Computed values

## dimerized Ge(100) (2×1) fully covered by OH/H pairs, one per dimer, with the OH groups in line along one side of the row, F atom (bonded to Ge of the surface; accepting an H bond from O) of reacted XeF2 (split into Xe (with no bond to the surface) and 2 × F (on Ge)), adsorption density 0.78 nm⁻²
PBEsol ΔSCF on r2SCAN+rVV10 geometries results
remark: its lab check passed, but had no case like this; other products may be lower
F 1s BE (vs. E_vac of the adsorbate-free surface, one-point calibration to experiment): 688.95 eV

## Si₀.₅Ge₀.₅(100)-(2×1) with the dangling bond of every dimer atom saturated by one Cl, Mg atom (in C5H5Mg; bonded to 5 C, and to 2 Cl of the surface) of reacted MgCp2 (turned into C10H10ClMg (with Cl from the slab, on Cl and Si)), adsorption density 0.82 nm⁻²
r2SCAN ΔSCF on r2SCAN+rVV10 geometries results
remark: not checked against measurements; one random arrangement of the alloy; other products may be lower
Mg 2p3/2 core-level shift vs. Mg bonded to 10 C in gas-phase magnesocene: -0.38 eV
initial-state part of the Mg 2p3/2 shift (relative to Mg bonded to 10 C in gaseous MgCp2): 0.96 eV
final-state (screening) part of the Mg 2p3/2 shift (relative to Mg bonded to 10 C in gaseous MgCp2): -1.34 eV